Computed values

PbMn$_{2}$Cl$_{6}$ (P-31m), (10-11) face, 12.4 Å thick film
functional: r2SCAN+rVV10
net magnetization: 1.1 μB per atom

V$_{2}$MnNi$_{3}$Ga$_{2}$ (Pn-3m)
functional: DFT (r2SCAN)
reflectance (589 nm): 55.86 %
n at 589 nm: 4.672
optical extinction coefficient at a wavelength of 589 nm: 3.188
n at 193 nm: 1.471
optical extinction coefficient at a wavelength of 193 nm: 1.827

V$_{7}$Al (R-3m), gallium replacing aluminum, site fraction 1/4
functional: DFT-PBEsol
electronic density of states near the Fermi level (within about 0.4 eV): 1.298 states/eV per atom

InGa$_{2}$B$_{2}$Sb$_{5}$ (R3m), (11-20) face, 4.1 Å thick film
functional: optPBE-vdW
electron affinity χ: 4.1 eV

NaLi$_{3}$Mn$_{2}$Br$_{4}$Cl$_{4}$ (Pm)
functional: HLE16
remark: doubtful
hole conductivity effective mass (directional harmonic mean): 3.126 m_e

Cs2Rb2K4Pd3PtTe8 (P1)
functional: MACE-MPA-0 (machine-learned potential)
formation enthalpy: -0.8 eV atom⁻¹

V$_{2}$SnO$_{6}$ (Cm)
functional: MACE-MPA-0 (machine-learned potential)
K$_{0}$: 128 GPa

Ti$_{3}$Co$_{2}$Ga$_{3}$ (P-62m), (10-10) face, 11.4 Å thick film
functional: DFT-PBEsol
vacuum work function: 4.1 eV

BaAu$_{12}$ (C2/m)
functional: TM
electronic density of states near the Fermi level (within about 0.4 eV): 0.255 states/eV per atom

Ca$_{4}$AlSn$_{3}$ (I4/mcm), (101) face, 8.0 Å thick film
functional: hybrid DFT (HSE06)
calculated E$_{g}$: 0.0 eV

Lu$_{2}$Ni$_{2}$In (P4/mbm), magnesium replacing indium, site fraction 1/6
functional: hybrid DFT (HSE06)
electronic density of states near the Fermi level (within about 0.4 eV): 0.456 states/eV per atom

K2OsBr6 (C2/m), (001) surface, 5.9 Å film
functional: vdW-DF-C09
net magnetization: 0.2 μB per atom

Sc$_{2}$SbSe (R-3m)
functional: MACE-MPA-0 (machine-learned potential)
lowest optical-branch frequency at the BZ center (negative for an imaginary mode): 122.7 1/cm

HgZnSSe (R3m), neutral zinc vacancy, 28-atom simulation cell, with respect to the elemental phases
functional: DFT-PBEsol
formation energy E$_{f}$: 2.4 eV

Ru$_{3}$IrCo$_{3}$ (P3m1)
functional: AM05
electronic density of states near the Fermi level (within about 0.4 eV): 1.124 states/eV per atom
spin polarization around the Fermi energy: -11.53 %
largest on-site spin moment: 1.683 Bohr magnetons

BaPdSn (P213), (001) surface, 10.6 Å film
functional: hybrid DFT (HSE06)
remark: doubtful: it includes the strain energy of another functional's geometry
surface energy γ: 0.7 J m-2

V$_{8}$CdIr$_{7}$ (Fmmm), short dopant–dopant distance
functional: DFT (r2SCAN)
electronic density of states near the Fermi level (within about 0.4 eV): 0.849 states/eV per atom

Ir$_{3}$Cu$_{4}$Al$_{3}$ (P2/m), (100) face, 22.5 Å thick film
functional: hybrid DFT (HSE06)
remark: doubtful: it includes the strain energy of another functional's geometry
surface energy γ: 1.9 J m-2

Y$_{5}$Au$_{4}$Al (P4/mmm), (110) face, 7.5 Å thick film
functional: DFT-PBEsol
remark: doubtful
electronic density of states near the Fermi level (within about 0.2 eV): 0.787 states/eV per atom

YFe6Si6 (P6/mmm), (10-11) surface, 3.7 Å film
functional: DFT-PBEsol
net magnetization: 1.0 μB per atom

MgAg$_{2}$GeS$_{4}$ (I-4), selenium replacing sulfur, site fraction 1/16
functional: HSEsol
calculated maximum bandgap in the neighbourhood of the Fermi energy: 2.325 eV
calculated electronic gap between occupied and empty levels: 2.325 eV

AuAlS$_{2}$ (R-3m)
functional: DFT-PBEsol
remark: without LO-TO splitting
ω$_{max}$(Γ): 473 1/cm

Zr$_{5}$Pb$_{3}$O (P6$_{3}$/mcm), neutral lead-on-zirconium antisite (17-fold site), 36 atoms per supercell
functional: DFT (r2SCAN)
maximum change in position of a host atom: 0.321 Å

Ca2Pt7GaP3 (I-4m2)
functional: DFT (r2SCAN)
a-axis lattice constant: 4.006 Å
lattice parameter c: 27.14 Å